First-principles data

A (110)-oriented surface of B2 thorium monotelluride was studied in DFT-PBE, where its workfunction equals 2.72 eV.
Within r2SCAN+rVV10, a (11-22)-oriented surface of Pa2N2Te [P-3m1, trigonal] is found to have a workfunction of 2.87 eV.
Within DFT-PBE, a (0001)-oriented surface of cesium lanthanum gold silicide CsLa2Au3Si3 [P-6m2, hexagonal] is found to have a workfunction of 1.18 eV.
A (0001)-oriented surface of intermetallic Lu5In3 [P6_3/mcm, hexagonal] (alt. termination) was studied in DFT-PBE, where its workfunction equals 3.18 eV.
Within DFT-PBE, the (010) surface of CsBa2PtAu2 [Cmcm] is found to have a workfunction of 1.25 eV.
The (101) surface of BaAcAg2 [P21/m] was studied in DFT-r2SCAN, where its workfunction equals 2.25 eV.
The (31-3) surface of AcPt2Si2 [C2/m] was studied in DFT-r2SCAN, where its workfunction equals 3.66 eV.
Within DFT-PBE, a (11-21)-oriented surface of intermetallic CsPt2 [P6/mmm, hexagonal] is found to have a workfunction of 2.61 eV.
A (10-14)-oriented surface of scandium tantalum carbide ScTaC2 [R-3m, rhombohedral] was studied in DFT-r2SCAN, where its workfunction equals 4.19 eV.
A (101)-oriented surface of titanium copper antimonide Ti5CuSb2 [I4/mcm, tetragonal] was studied in DFT-r2SCAN, where its workfunction equals 3.79 eV.
A (011)-oriented surface of calcium samarium magnesium germanide Ca2SmMg4Ge4 [Immm, orthorhombic] was studied in DFT-r2SCAN, where its workfunction equals 2.29 eV.
The (011) surface of NbPtSi [Pnma] was studied in DFT-r2SCAN, where its workfunction equals 3.88 eV.
Within DFT-r2SCAN, a (001)-oriented surface of intermetallic HfCd [P4/nmm, tetragonal] is found to have a workfunction of 3.62 eV.
The (210) surface of BaPtGe [P213] was studied in DFT-PBE, where its workfunction equals 3.13 eV.
The (001) surface of Y3H5Se [P4/nmm] was studied in r2SCAN+rVV10, where its workfunction equals 4.43 eV.
A (20-21)-oriented surface of intermetallic Li2Pt [P6/mmm, hexagonal] was studied in DFT-PBE, where its workfunction equals 3.27 eV.
A (110)-oriented surface of intermetallic La2RuTl [P4/mmm, tetragonal] was studied in r2SCAN+rVV10, where its workfunction equals 2.80 eV.
A (101)-oriented surface of cerium bismuth nitride Ce2BiN2 [I4/mmm, tetragonal] was studied in r2SCAN+rVV10, where its workfunction equals 4.01 eV.
Within r2SCAN+rVV10, a (100)-oriented surface of barium iridium germanide BaIr2Ge2 [P2_1/c, monoclinic] is found to have a workfunction of 4.15 eV.
Within DFT-r2SCAN, a (110)-oriented surface of B2 ScPt is found to have a workfunction of 3.65 eV.
Within DFT-r2SCAN, a (11-20)-oriented surface of SrPtSb-type BaPtAs is found to have a workfunction of 3.24 eV.
A (201)-oriented surface of rhodium platinum germanide RhPtGe [Pnma, orthorhombic] was studied in DFT-r2SCAN, where its workfunction equals 4.86 eV.
Within r2SCAN+rVV10, a (210)-oriented surface of intermetallic ThPd [Pnma, orthorhombic] is found to have a workfunction of 3.38 eV.
Within DFT-r2SCAN, the (100) surface of BaPtCd [Pnma] is found to have a workfunction of 2.06 eV.
Within DFT-r2SCAN, a (001)-oriented surface of intermetallic Ca2Pd2Cd [Immm, orthorhombic] is found to have a workfunction of 2.40 eV.
Within DFT-PBE, a (001)-oriented surface of intermetallic LaAu [Pnma, orthorhombic] is found to have a workfunction of 2.89 eV.
Within DFT-r2SCAN, a (001)-oriented surface of calcium ruthenium silicide CaRuSi [P4/nmm, tetragonal] is found to have a workfunction of 2.49 eV.
The (211) surface of Ba2PdAg [Fm-3m] was studied in r2SCAN+rVV10, where its workfunction equals 2.33 eV.
A (110)-oriented surface of intermetallic RhPb2 [I4/mcm, tetragonal] was studied in r2SCAN+rVV10, where its workfunction equals 4.10 eV.
A (001)-oriented surface of cesium yttrium nickel arsenide CsYNi4As4 [P4/mmm, tetragonal] (spin-paired calculation) was studied in DFT-r2SCAN, where its workfunction equals 1.04 eV.
Within DFT-r2SCAN, a (103)-oriented surface of intermetallic BaIr2Sn2 [I4/mmm, tetragonal] is found to have a workfunction of 3.84 eV.
A (201)-oriented surface of thorium silicide Th3Si2 [P4/mbm, tetragonal] was studied in DFT-r2SCAN, where its workfunction equals 3.30 eV.